Calculations on Ca$_{6}$TiO$_{8}$ (space group Fm$\bar{3}$m) with HSE06 hybrid DFT yield a volume of 13.9 Å³/atom.